Computed values

clean TiN(100) surface, reaction IMe → C5H7N2* + H* (by C-H scission, with the H going to the surface's N; IMe = 1,3-dimethylimidazol-2-ylidene), A = 1.16 nm² per cell by r2SCAN+rVV10 -> Bader charge of the reacting Ti atom at the transition state 1.85 e, Bader charge of the reacting N atom at the transition state -1.73 e, Bader charge of the reacting C atom at the transition state 0.03 e, Bader charge of the reacting H atom at the transition state 0.35 e